InAsSe3 in Cmc21, interstitial H by r2SCAN+rVV10 with HSE06 band edges -> trap level Et − Ev (+1/-1) 0.73 eV, trap depth Ec − Et (+1/-1) 0.49 eV
celestite (strontium sulfate), Li at the Sr position by r2SCAN with HSE06 band edges (remark: further charges may be stable) -> unpaired-spin count for q = 0 1, unpaired-spin count for q = -1 0.00
stillwellite-type strontium borophosphate, (101̄0) facet, outermost layer O (out of SrPO), subsurface O, SrP (out of SrPO) and O by r2SCAN -> ESS − EV (filled surface states) 0.28 eV, surface LUMO depth below the bulk conduction band minimum 0.38 eV, mean tensile surface stress (τ11 + τ22)/2 1.1 N/m
CaZn3O4 in Cm, O vacancy, site 2a at 0.31 0 0.29 by r2SCAN with HSE06 band edges (remark: further charges may be stable) -> trap level Et − Ev (+2/0) 2.52 eV, trap depth Ec − Et (+2/0) 0.50 eV
rock-salt SnP in Fm-3m, (100) surface, ending in SnP over SnP by r2SCAN -> specific surface energy 0.47 J/m2
FeCuAg₂F₇ in C2/c, monoclinic, (0 0 1) facet, outermost layer a half-occupied layer of F, subsurface F and F, from the bulk band edges by r2SCAN+U -> electron affinity 5.49 eV
PtSr₄ in Cmce, orthorhombic by r2SCAN+rVV10 -> calculated monolayer band gap 0.00 eV
orthorhombic IrSrO₃, (1 0 0) facet, outermost layer a half-occupied layer of Ir₂O₂, subsurface Sr, 2 O, 2 O, Sr and Ir₂O₂ by r2SCAN -> Ir surface-atom displacement along the outward normal, referenced to the slab center -0.38 angstrom, O surface-atom displacement along the outward normal, referenced to the slab center 0.90 angstrom
Sr3Al2Bi4 in C2/c, (100) surface, ending in half a plane of Sr over Bi, from the bulk band edges by HSE06 -> electron affinity 1.55 eV
BiInPd₂Hf₂ in I4̄2d, tetragonal, (0 0 1) facet, outermost layer a half-occupied layer of Pd, subsurface Hf₂InBi by r2SCAN -> Pd surface-atom displacement along the outward normal, referenced to the slab center -0.25 angstrom
SrGeOSe₂ in P2₁2₁2₁, orthorhombic, Sr vacancy hopping, ion charge: 2, path: the easiest by HSE06 on a learned potential's paths -> Em 0.84 eV
GaBiCa₂O₆ in P2₁/c, monoclinic, Cr at the Bi position by HSE06 -> trap level Et − Ev (0/-1) 1.68 eV, trap depth Ec − Et (0/-1) 1.07 eV, trap level Et − Ev (-1/-2) 2.47 eV, trap depth Ec − Et (-1/-2) 0.28 eV
ordered Hg₀.₂₅Cd₀.₇₅Te in P4̄m2, tetragonal, La at the Hg position, defect formation energy minimized over growth conditions by r2SCAN+rVV10 with HSE06 band edges -> E_form (EF at midgap) 1.36 eV
Ho2O3 in Ia-3, (110) surface, ending in HoO2 over O, 2 Ho, O, HoO2 and Ho4O6, from the bulk band edges by HSE06 (remark: 4f levels left out) -> ionization potential (IP) 6.04 eV
A15 AlMo₃, dilute Sc solute by r2SCAN (remark: it replaces Mo) -> solution energy at the solubility limit 0.71 eV, solute relaxation volume 4.5 Å³ per solute atom, E_bind of the solute with its most strongly bound neighboring vacancy 0.98 eV
cubic Y2O3 in Ia-3, Hf on Y's site next to N on O's site by r2SCAN -> relative energy of the most stable configuration found at 4.0 Å separation (q = 0, closest pair set to zero) 0.44 eV, relative energy of the most stable configuration found at 4.22 Å separation (q = 0, closest pair set to zero) 0.47 eV, relative energy of the most stable configuration found at 4.47 Å separation (q = 0, closest pair set to zero) 0.48 eV, relative energy of the most stable configuration found at 4.49 Å separation (q = 0, closest pair set to zero) 0.47 eV, relative energy of the most stable configuration found at 4.5 Å separation (q = 0, closest pair set to zero) 0.44 eV, relative energy of the most stable configuration found at 4.51 Å separation (q = 0, closest pair set to zero) 0.45 eV
monoclinic gallia, pair made of Mg at the Ga position and Zn at the Ga position by r2SCAN (remark: the host may rearrange around Mg_Ga–Zn_Ga(+1)) -> trap level Et − Ev (+1/0) -0.09 eV
platinum ditelluride in P3̄m1, trigonal, dilute Mn solute by r2SCAN+rVV10 (remark: it replaces Pt) -> solution energy at the solubility limit 0.14 eV, solute relaxation volume 3.0 Å³ per solute atom, solute magnetic moment 3.9 μB
AlOs in Pm3̄m, cubic, (1 0 0) facet, outermost layer a half-occupied layer of Al, subsurface Os by r2SCAN -> mean tensile surface stress (τ11 + τ22)/2 2.9 N/m
PtNa₂Se₂ in Cmc2₁, orthorhombic, Ca at the Na position, site 4a: 0 0.06 0 by r2SCAN with HSE06 band edges -> trap level Et − Ev (+1/-1) 1.58 eV, trap depth Ec − Et (+1/-1) 0.24 eV
InCuGeSe₄ in I4̄, tetragonal, Cu-on-In antisite defect by r2SCAN+rVV10 with HSE06 band edges (remark: further charges may be stable) -> trap level Et − Ev (-1/-2) 1.13 eV, trap depth Ec − Et (-1/-2) 0.61 eV
C₁₆H₁₂N₂O₅Pb in C2/c, monoclinic, (0 2 1) facet, outermost layer H (out of PbOH₂), subsurface H (out of CH), CH (out of C₂H₄), C (out of C₂O), a half-occupied layer of C, CH, H, CO (out of C₂O), CH₃ (out of C₂H₄), C, CH, C (out of CH), C₂N, PbOH (out of PbOH₂) and N, from the bulk band edges by HSE06 -> ionization potential (IP) 5.47 eV
Ba₂GeP₂ in P2₁/c, monoclinic, Si at the P position, 4e site (0.24, 0.1, 0.67) by HSE06 -> trap level Et − Ev (+1/0) 0.06 eV, trap depth Ec − Et (+1/0) 0.88 eV, trap level Et − Ev (0/-1) 0.51 eV, trap depth Ec − Et (0/-1) 0.43 eV
ZnRb₂H₄ in Pnma, orthorhombic, (0 1 0) facet, outermost layer H, subsurface Rb₂ZnH₂, from the bulk band edges by HSE06 -> electron affinity 0.47 eV